With r²SCAN + spin-orbit coupling, we obtain for grumiplucite (Bi2HgS4) (C2/m) (remark: The undoped crystal's own electrons and holes change the coefficient by 10 μV/K or more up to 10¹⁸ per cm³ at 900 K, and the second set's often at heavier doping and lower temperature too. Those values hang on the gap, and on giving electrons and holes the same relaxation time. r2SCAN usually makes a gap too narrow. HSE06 gives these bands a gap of 1.35 eV) a undoped conductivity over relaxation time (best conducting, 600 K) of 0.00029 ×10¹⁸ per Ω m s, a undoped conductivity over relaxation time (best conducting, 900 K) of 0.016 ×10¹⁸ per Ω m s, a undoped conductivity over relaxation time (second, 600 K) of 0.00022 ×10¹⁸ per Ω m s, a undoped conductivity over relaxation time (second, 900 K) of 0.011 ×10¹⁸ per Ω m s, a undoped conductivity over relaxation time (third, 600 K) of 0.00016 ×10¹⁸ per Ω m s and a undoped conductivity over relaxation time (third, 900 K) of 0.0076 ×10¹⁸ per Ω m s.
Calculations on Zr2TiNi4Sb4 (I-42m) with r²SCAN yield a rms displacement at 298 K (Zr, c) of 0.062 Å, a rms displacement at 298 K (Zr, perpendicular to c) of 0.063 Å, a rms displacement at 298 K (Ti, c) of 0.072 Å, a rms displacement at 298 K (Ti, perpendicular to c) of 0.069 Å, a rms displacement at 298 K (Ni, c) of 0.072 Å and a rms displacement at 298 K (Ni, perpendicular to c) of 0.071 Å.
With r²SCAN, we obtain for Dy3Cu4Ge4 (Immm) a superconducting temperature at other mu star without 4f moments (0.10) of 0.00 K and a superconducting temperature at other mu star without 4f moments (0.16) of 0.00 K.
Calculations on n-type conduction in Sr3BN3 (P4/mmm) with r²SCAN + spin-orbit coupling (remark: The undoped crystal's own electrons and holes change the coefficient by 10 μV/K or more up to 10¹⁸ per cm³ at 900 K, and the second set's often at heavier doping and lower temperature too. Those values hang on the gap, and on giving electrons and holes the same relaxation time. r2SCAN usually makes a gap too narrow. HSE06 gives these bands a gap of 1.30 eV) yield a highest power factor over relaxation time (300 K) of 2.6 ×10¹⁰ W/(m K² s), a highest power factor over relaxation time (600 K) of 11 ×10¹⁰ W/(m K² s) and a highest power factor over relaxation time (900 K) of 33 ×10¹⁰ W/(m K² s).
Calculations on p-type conduction in YCu2ScTe4 (P2/m) with r²SCAN + spin-orbit coupling (remark: The undoped crystal's own electrons and holes change the coefficient by 10 μV/K or more up to 10¹⁸ per cm³ at 300 K, up to 10¹⁹ at 600 K and up to 10²⁰ at 900 K, and the second set's often at heavier doping and lower temperature too. Those values hang on the gap, and on giving electrons and holes the same relaxation time. r2SCAN usually makes a gap too narrow. HSE06 gives these bands a gap of 0.49 eV) yield a Seebeck coefficient at 300 K (doping 1e+18 per cm³) of 262 μV/K, a Seebeck coefficient at 300 K (doping 1e+19 per cm³) of 184 μV/K and a Seebeck coefficient at 300 K (doping 1e+20 per cm³) of 76 μV/K.
Calculations on Ba3Mg2Sb4 (C2/m) (at 600 K) with r²SCAN+rVV10 (remark: metallic, and in good metals electrons carry most of the heat; the lattice part leaves out scattering by electrons, so may be too high) yield a lattice thermal conductivity (a) of 0.94 W/(m K), a lattice thermal conductivity (b) of 1.2 W/(m K) and a lattice thermal conductivity (c) of 0.91 W/(m K).
With r²SCAN, we obtain for BeCdGe2P4 (I-4) (at 300 K) a frequency below which heat is carried (50%) of 47 cm-1 and a frequency below which heat is carried (90%) of 110 cm-1.
With r²SCAN+U, we obtain for orthorhombic Li2NiO2 a highest phonon frequency of 741 cm-1, a highest longitudinal phonon frequency at gamma of 741 cm-1, a mean phonon frequency of 418 cm-1, a Debye temperature of the mean phonon frequency of 801 K, a widest phonon gap of 0 cm-1 and a zero point energy of 77.7 meV/atom.
Calculations on Mg2PN3 (Cmc21) with r²SCAN yield a mean on site force constant (Mg) of 176 N/m, a mean on site force constant (P) of 734 N/m and a mean on site force constant (N) of 365 N/m.
With r²SCAN + spin-orbit coupling, we obtain for holes in Sr2ZnF6 (Cmce) (remark: The holes are so heavy that they may hop rather than move in bands, which the calculation assumes) a Seebeck coefficient at 900 K (doping 1e+18 per cm³) of 860 μV/K, a Seebeck coefficient at 900 K (doping 1e+19 per cm³) of 662 μV/K, a Seebeck coefficient at 900 K (doping 1e+20 per cm³) of 463 μV/K and a Seebeck coefficient at 900 K (doping 1e+21 per cm³) of 262 μV/K.
With HSE06 + spin-orbit coupling, we obtain for electrons in Pb2O3 (P21/c) a highest power factor over relaxation time (300 K) of 11 ×10¹⁰ W/(m K² s), a highest power factor over relaxation time (600 K) of 23 ×10¹⁰ W/(m K² s) and a highest power factor over relaxation time (900 K) of 32 ×10¹⁰ W/(m K² s).
Calculations on Ag2Zn3F8 (C2/m) with r²SCAN yield a mean on site force constant (Ag) of 54 N/m, a mean on site force constant (Zn) of 179 N/m and a mean on site force constant (F) of 95 N/m.
Calculations on p-type conduction in ScPSe2S2 (P-1) with r²SCAN + spin-orbit coupling yield a highest power factor over relaxation time (300 K) of 11 ×10¹⁰ W/(m K² s), a highest power factor over relaxation time (600 K) of 16 ×10¹⁰ W/(m K² s) and a highest power factor over relaxation time (900 K) of 19 ×10¹⁰ W/(m K² s).
With r²SCAN+rVV10, we obtain for Bi3InS6 (Cmc21) a rms displacement at 298 K (S, a) of 0.117 Å, a rms displacement at 298 K (S, b) of 0.111 Å and a rms displacement at 298 K (S, c) of 0.108 Å.
Calculations on wurtzite gallium monoarsenide with r²SCAN + spin-orbit coupling (remark: The undoped crystal's own electrons and holes change the coefficient by 10 μV/K or more up to 10¹⁸ per cm³ at 900 K, and the second set's often at heavier doping and lower temperature too. Those values hang on the gap, and on giving electrons and holes the same relaxation time. r2SCAN usually makes a gap too narrow. HSE06 gives these bands a gap of 1.23 eV) yield a undoped conductivity over relaxation time (600 K) of 0.00058 ×10¹⁸ per Ω m s and a undoped conductivity over relaxation time (900 K) of 0.020 ×10¹⁸ per Ω m s.
With r²SCAN, we obtain for CaPt3O6 (Cmmm) an isochoric specific heat at 298 K of 0.253 J/(g K).